Simulation summary

gas-phase reaction Si(NMe2)3(SMe) → Si(NMe2)3 + SMe by PBE0-D3(BJ) -> Si-L bond length in the reactant (L = leaving ligand, bound through S) 2.150 Å, total Wiberg-Mayer bond index to the leaving ligand 0.86, relaxed force constant of the bond that breaks 215 N/m, q_Bader(leaving ligand) in the reactant -0.72 e, electronic dissociation energy with fragments kept at their geometries in the reactant 386 kJ mol⁻¹
gas-phase reaction Si(SH)4 → Si(SH)3 + SH by PBE0-D3(BJ) -> Si-L bond length in the reactant (L = leaving ligand, bound through S) 2.127 Å, total Wiberg-Mayer bond index to the leaving ligand 0.94, relaxed force constant of the bond that breaks 242 N/m, q_Bader(leaving ligand) in the reactant -0.67 e, electronic dissociation energy with fragments kept at their geometries in the reactant 368 kJ mol⁻¹